DFT results

Within BEEF-vdW, AgAlSTe in Cc (remark: doubtful) is found to have a direction-averaged hole mass mh (harmonic mean) of 0.406 m_e.
Within HISS, In in I4/mmm (+0.8% strain applied along the [110] axis) is found to have a N(E) within ~0.2 eV of EF of 0.357 states/eV per atom and an average electron speed at the Fermi level of 18.71 10⁵ m/s.
Within MS2, SnTe4Zr in I-4 (cell parameters taken from TiSnTe4) is found to have a computed Eg (direct) of 0.819 eV.
Within PBEsol, AlBeScSe4 in I-4 (cell parameters taken from BeGaAlSe4) is found to have a softest optical mode frequency at q = 0 (negative if unstable) of 65.53 cm⁻¹, an average electronic part of the relative permittivity of 7.018, a direction-averaged n(0) of 2.649 and a birefringence Δn (ne − no) of 0.033.
Cl4CsPdRb in Pmmm was studied in r2SCAN, where its formation energy equals -1.64 eV/atom.
Within r2SCAN, Nb3TiC2Ge2 in P3m1 is found to have a N(E) within ~0.2 eV of EF of 0.465 states/eV per atom.
SeSiZr3 in Cmcm (+2.4% (001) biaxial strain, out-of-plane dimension fixed) was studied in r2SCAN, where its N(E) within ~0.2 eV of EF equals 0.529 states/eV per atom, its energy difference ΔE with respect to the unstrained lattice equals 17.00 meV atom⁻¹ and its avg. in-plane stress (+ = tension) equals 5.115 GPa.
MgZn3Zr4Rh4 in I4mm (-0.8% uniaxial strain along [001]) was studied in PET-OMat-S (machine-learned potential) (remark: without LO-TO splitting), where its highest-frequency Γ mode without LO–TO splitting equals 294 cm⁻¹.
Within r2SCAN, AlGaSe4Sr in Ama2 is found to have a me* of 0.44 m_e.
Within LDA, Ba2SrO3 in Cmcm is found to have an average electronic part of the relative permittivity of 4.456 and a direction-averaged n(0) of 2.111.
CsLiSnBr4Cl2 in C2 was studied in PET-MAD-S 1.6 (machine-learned potential), where its softest optical mode frequency at q = 0 (negative if unstable) equals 28.95 cm⁻¹.
Within vdW-DF2, 4H-ZnS in P63mc is found to have a computed band-gap energy of 1.57 eV. In experiments on ZnS (P63mc), the band gap is 3.85 eV (4H).
Within AM05, InLaNSc2 in P4/mmm is found to have a N(E) within ~0.2 eV of EF of 0.537 states/eV per atom.
AlSe3Y in P3m1 was studied in PBE0, where its computed band-gap energy equals 2.52 eV.
Ga4N3P in P3m1 was studied in GFN1-xTB (tight binding) (remark: without LO-TO splitting), where its highest-frequency Γ mode without LO–TO splitting equals 463 cm⁻¹.
Within HSE06, Al8NP7 in P-4m2 (3 GPa) is found to have a computed Eg (direct) of 1.666 eV.
Within r2SCAN-L, Al2BGaSb4 in P3m1 is found to have a cell volume per atom of 26.5 Å^3/atom.
Within SOGGA, CuIr4 in I4/m is found to have a N(E) within ~0.4 eV of EF of 0.910 states/eV per atom.
Within DSH, BrClCuLi4N in Imm2 is found to have a computed band-gap energy of 3.87 eV.
Mg2SiO4 in Cmc21 (at 10 GPa) was studied in r2SCAN, where its maximum first-shell Si–neighbour separation r_max equals 1.850 Å and its dilatation ΔV/V equals -4.580 %.
Within PBEsol, Ir6TiW in P4/mmm is found to have a bulk resistivity at room temperature of 9.0 micro-ohm cm.
Within MACE-MPA-0 (machine-learned potential), Ni3Au3Ag2 in Fmm2 is found to have a shear modulus (VRH average) of 34.85 GPa, a VRH Young's modulus of 95.77 GPa, a highest Γ-point phonon frequency of the simulation cell of 194.1 cm⁻¹, a mixing enthalpy with respect to Pmm2 Au3Ag and Pmm2 Ni3Ag of 60.16 meV atom⁻¹, a ν_VRH of 0.374 and a polycrystalline longitudinal sound velocity of 3.621 km/s.
Within PBEsol, AsCl5Cs2 in I4mm is found to have a shear modulus (VRH average) of 5.80 GPa, a VRH Young's modulus of 14.70 GPa, a stiffness matrix element C11 of 16.58 GPa, a stiffness matrix element C12 of 6.01 GPa and a stiffness matrix element C13 of 8.14 GPa.
BeSe2Zn in Pmn21 was studied in evGW@r2SCAN, where its computed Eg (direct) equals 3.642 eV.
GaB3As3Sb in Cm was studied in rSCAN, where its N(E) within ~0.2 eV of EF equals 0.081 states/eV per atom.
B1 SeSr was studied in PBEsol (remark: without LO-TO splitting), where its highest-frequency Γ mode without LO–TO splitting equals 137 cm⁻¹. Experiment gives it a zone-centre TO phonon of 141 cm⁻¹.
Within r2SCAN, ordered CsSbS0.5TeSe0.5 in P1 (cell parameters taken from Rb2Sb2STe2Se) (remark: without LO-TO splitting) is found to have a highest-frequency Γ mode without LO–TO splitting of 338 cm⁻¹.
AlBa2ClO3 in P4/nmm was studied in PBEsol, where its computed band-gap energy equals 3.11 eV.
CdSiF6 in R-3 (+2% biaxial strain in the (10-10) plane) was studied in SevenNet-0 (machine-learned potential), where its energy difference ΔE with respect to the unstrained lattice equals 2.112 meV atom⁻¹ and its avg. in-plane stress (+ = tension) equals 1.216 GPa.
Within HSE06, ordered Mg0.2Cd0.8Se in I-4 is found to have a mass per unit volume of 5.074 g/cc, a mean nearest-neighbour (NN) spacing of 2.619 Å, a cell parameter a of 9.652 Å, a lattice parameter c of 6.105 Å and a mean interatomic distance between selenium and its 4 nearest neighbouring atoms of 2.644 Å.
Within PBEsol, Cl6CsV in F-43m is found to have a formation energy of -1.32 eV/atom.
Hf2B in R-3m was studied in LDA, where its N(E) within ~0.2 eV of EF equals 0.508 states/eV per atom.